{"compound": "AuLaSi", "space_group": "P-6m2", "method": "DFT-PBEsol", "near-Fermi-level density of states (DOS, window half-width ≈ 0.4 eV) [states/eV per atom]": 0.691}
{"compound": "Rh5V3", "space_group": "Amm2", "method": "DFT-PBEsol", "near-Fermi-level density of states (DOS, window half-width ≈ 0.4 eV) [states/eV per atom]": 0.999, "G_VRH [GPa]": 124.7, "Hill Young's modulus E_H [GPa]": 324.0, "polycrystalline Poisson's ratio ν (Hill average)": 0.299, "polycrystalline longitudinal sound velocity [km s⁻¹]": 6.443, "aggregate shear-wave velocity V_S [km s⁻¹]": 3.448}
{"compound": "Cu4Nb4TaSi4", "space_group": "I4/m", "system": "silver at the copper position, 1 in every 8 substituted", "method": "DFT-HSE06", "near-Fermi-level density of states (DOS, window half-width ≈ 0.4 eV) [states/eV per atom]": 0.244}
{"compound": "Nb2PdS6", "space_group": "C2/m", "system": "neutral palladium-on-sulfur antisite (site 2 of 3), 27 atoms per supercell", "method": "DFT-r2SCAN", "near-Fermi-level density of states (DOS, window half-width ≈ 0.4 eV) [states/eV per atom]": 0.148}
{"compound": "La3RhAl3Ge2", "space_group": "P31m", "method": "rMGGAC", "near-Fermi-level density of states (DOS, window half-width ≈ 0.4 eV) [states/eV per atom]": 0.344}
{"compound": "In2TeSe", "space_group": "R-3m", "system": "phosphorus at the selenium position, 25% P doping", "method": "LAK", "remark": "doubtful: the k-mesh, or the interpolation on it, may be too coarse", "near-Fermi-level density of states (DOS, window half-width ≈ 0.4 eV) [states/eV per atom]": 0.355}
{"compound": "Fe3Sr4LiO12", "space_group": "Im-3m", "system": "neutral oxygen interstitial, 40 atoms per supercell", "method": "DFT-HSE06", "near-Fermi-level density of states (DOS, window half-width ≈ 0.4 eV) [states/eV per atom]": 0.107, "spin polarization near E_F [%]": 20.59, "largest atomic spin magnetic moment [μB]": 3.173}
{"compound": "ZrNbAl4", "space_group": "F-43m", "method": "DFT-r2SCAN", "near-Fermi-level density of states (DOS, window half-width ≈ 0.4 eV) [states/eV per atom]": 0.395}